Calculated properties

PET-OMAD-S+D3(BJ) (machine-learned potential) predicts that WMoS4 (P-6m2) (+1.5% uniaxial strain along [0001], other dimensions held) (remark: without LO-TO splitting) has a highest zone-center phonon frequency of 466 cm-1.
AM05 predicts that IrCo3 (Pm-3m) (on the lattice of TaCo3) (remark: doubtful) has a mean Fermi velocity of 2.749 10⁵ m/s.